We ran HSE06 ΔSCF on an O atom (bonded to 2 Si at 1.62 to 1.65 Å with an angle of 129°; 1.5 Å from the defect's centre; 1.9 Å into the amorphous SiO2 from the interface) at a regular Si-Si bond with added 2 H (charge 0; 1.2 Å into the amorphous SiO2 from the interface) in a stack of SiO2 on Si(001) (remark: atoms' shifts narrowly missed their lab check; one small model of the interface) and found that its change in the same atom's O 1s binding energy on introducing the defect is 0.01 eV.

When a W atom (in F4W; bonded to 4 F, and to Co of the surface) of the adsorbed product of the step WF5* → WF4* + F* (earlier: WF6 dissociates at its bond to F) on bare Co(0001) slab (at a coverage of 1.19/nm²) is calculated with PBEsol ΔSCF on r2SCAN+rVV10 geometries (remark: not checked against measurements; the product may have lower forms; less sure for a transition metal in a compound), the E_B(W 4f7/2) + Φ(adsorbate-free surface) − E_B(W 4f7/2 of W bonded to 6 F in gas-phase WF6) is -6.52 eV.

When interstitial Na (Na_i) in zinc-blende ZnS [F-43m] is calculated with HSE (remark: a lower state may be missing; this method missed its lab check), the highest stable charge state is 1 e and the q_min (lowest stable charge state) is 0.00 e.

When Al-site P (PAl) in wurtzite AlN (total magnetic moment 0 μB for q = +2 and 1 μB for q = +1) is calculated with HISS (remark: one charge is never the lowest (negative U); from an extrapolated curve; such barriers missed their lab check, and real ones can be far lower), the classical barrier to electron trapping by the defect in charge state +2, from configuration-coordinate curves is 0.01 eV, the Marcus activation energy for electron capture by the defect in charge state +2 is 0.04 eV and the Marcus barrier for hole capture in charge state +1 is 1.85 eV.

We ran LDA + Kubo-Greenwood on PBEsol geometries on randomly placed Ni atoms on Ru sites in Ru [P63/mmc] (3.1 per 100 lattice sites, atoms at rest, averaged over directions) and found that its residual resistivity ρ_0 is 7.6 μΩ·cm and its ρ_res/c (c = defect concentration) is 2.4 μΩ cm per % of sites.

We ran r2SCAN with HSE06 band edges on Al-site Sr (SrAl) in Ga3AlP4 [P-43m] (ordered phase of the alloy) (remark: this method missed its lab check on levels) and found that its 0–0 transition energy for electron capture starting from charge state 0 is 1.54 eV, its E_rel (e⁻ capture at q = 0) is 0.29 eV, its avg. phonon energy (e⁻ capture at q = 0) is 17 meV, its lower bound to the Huang-Rhys S factor for electron capture at a centre in charge state 0 is 17.1, its classical ΔE_b for nonradiative electron capture at charge 0 is 1.33 eV and its 300 K emission peak width (FWHM) for capture of a CBM electron by the 0 charge state is 0.29 eV.

When the reaction B(CH3)3(g) → B(CH3)2* + CH3* (dissociative adsorption; B(CH3)2 goes to the Ge rest atom and CH3 to the Ge adatom) at an adatom and the nearest rest atom (bare Ge and bare Ge) on clean Ge(111)-2×2 with adatoms (1.66 nm² cell) is calculated with r2SCAN+rVV10 (remark: not checked against measurements), the adsorption energy before reaction (negative if bound) is -0.45 eV, the E(product) − E(separated reactants) is -0.63 eV and the ΔE_rxn from the separated reactants to the product, at the most favourable site found is -0.91 eV.

When the F–W complex (FO–WHf) in HfZrO4 [Pc] (polar orthorhombic phase, Hf and Zr in alternate (001) planes, charge 0, spin 3/2, on the O site with 2 Hf and 1 Zr at a mean 2.11 Å, about C1 symmetry, nucleus: Hf with 7 O at 2.04 to 2.23 Å, 3.33 Å from the atom with the most spin) is calculated with DD-PBE0 on HSE06 geometries (remark: hardly checked against measurements for such a metal; the isotropic part lacks core polarization), the isotropic component of the ¹⁷⁷Hf hyperfine tensor is 5.48 MHz and the ¹⁷⁷Hf dipolar HFC A_dip (A∥ = A_iso + 2A_dip) is 0.23 MHz.

When a shorted metal-ferroelectric-metal structure of Pca2_1 Hf0.5Zr0.5O2(001) with W(110) as top and bottom electrodes (8 cation layers, chemically ordered alloy, -2% biaxial epitaxial strain, body-centered cubic W strained into lattice match with the film, sharp-interface monodomain model, P relative to Fm-3m fluorite) is calculated with RPBE on r2SCAN+rVV10 geometries (remark: the same calculation in r2SCAN+rVV10 missed its lab check; includes any change in the interface's bonding), the electron barrier with polarization pointing away from the electrode minus that with it pointing toward the electrode is -0.37 eV.

When the appearance of ScCl2(thf)⁺ from gas-phase ScCl3(thf) by electron impact, with neutral Cl and 2 electrons as the other products (thf: tetrahydrofuran) is calculated with PBE0-D3(BJ)//ωB97X-D3(BJ) (remark: not checked against measurements), the reaction threshold energy from thermochemistry at 0 K is 11.01 eV.

We ran DFT-LDA on anatase TiO2 with 1 La for Ti and 1 P for Ti in 16 formula units (lowest arrangement found, stress-free) (remark: the same calculation in r2SCAN+rVV10 missed its lab check; the rutile cell is partly reconstructed; the rutile cell can't hold a distortion that may lower it; these methods wrongly put other TiO2 phases below rutile) and found that its ΔE vs. rutile is -36.2 meV per formula unit.

We ran DD-PBE0 on HSE06 geometries on the Al–Sn complex (AlSi–SnSi) in α-quartz SiO2 (spin-1 center in the +1 charge state, symmetry close to C1) (remark: HSE06, which gave the structure, may spread the hole too far) and found that its spin population summed over all Al atoms is -0.01 electrons, its spin population summed over all O atoms is 2.04 electrons, its spin population summed over all Si atoms is -0.01 electrons and its spin population summed over all Sn atoms is -0.01 electrons.

We ran r²SCAN on the Si–Zn complex (SiGa–ZnGa) in beta-Ga2O3 (charge 0, at a 4-fold site of Ga, C1 symmetry, local vibrational mode: the 3rd highest of 4, mainly a stretch of O-Si) (remark: may lie within the host's longitudinal optical band) and found that its modal KE fraction (O neighbour, 1.66 Å from defect Si) is 0.53, its fractional contribution of the defect's silicon atom to the kinetic energy of the mode is 0.29, its modal KE fraction (O neighbour, 1.62 Å from defect Si) is 0.03 and its modal KE fraction (O neighbour, 1.67 Å from defect Si) is 0.02.

When the decomposition of chemisorbed or physisorbed HN(CH3)2 to surface-bound N(CH3)2 and H on Co/Si-terminated CoSi2(110) is calculated with harmonic transition-state theory on r2SCAN+rVV10//rev-vdW-DF2 (remark: the same calculation in rev-vdW-DF2 missed its lab check on barriers), the 200 °C forward rate constant, log10(k/s⁻¹) is 3.4, the 300 °C forward rate constant, log10(k/s⁻¹) is 5.1, the 400 °C forward rate constant, log10(k/s⁻¹) is 6.3, the log10 of the backward rate constant in site⁻¹ s⁻¹ at 300 °C and unit coverages is 0.6 and the log10 of the reactive sticking probability at 300 °C is -1.0.

When the N–Y complex (NO–YGe) in alpha-quartz GeO2 [P3_121] (charge +1, spin 1/2, about C1 symmetry, nucleus: O with 1 Ge at 1.70 Å and 1 Y at 2.05 Å, 3.3 Å from the atom with the most spin) is calculated with r2SCAN on HSE06 geometries (remark: a lower, rearranged state exists), the quadrupolar coupling constant χ of oxygen-17 is -5.70 MHz and the N↑ − N↓ in the atom's Voronoi cell is 0.012 electrons.

When a Zn atom (with a share of the trapped electrons; neighbours O at 1.87, 2.04 and 2.07 Å; nearest metal Zn at 2.41 Å; 1.91 Å from the defect) at an O vacancy with one H 2.9 Å away (charge -1; as H on metal; the missing O was bonded to 1 In and 3 Zn; the metals nearest to the vacant site are Zn at 1.5 Å, Zn at 1.6 Å, Zn at 1.9 Å, In at 2.7 Å and In at 2.9 Å) in a-InZnO (In:Zn = 1:2) is calculated with r2SCAN ΔSCF (remark: not checked against measurements; a learned potential made the glass; metals trap two of the electrons, and in HSE06 such forms are almost never as stable as charge +1; without the cell's charged background, about 0.2 eV higher per unit of positive charge), the zinc 2p core-level binding energy minus its mean value in the film without defects is 0.18 eV.